First-principles data

| Compound | Symmetry | Theory | Smallest first-neighbour distance of silicon [Å] | Largest Si–ligand distance in the first coordination shell [Å] |
|---|---|---|---|---|
| GeSi₂C₃ | Cm | PBEsol | 1.908 | 1.933 |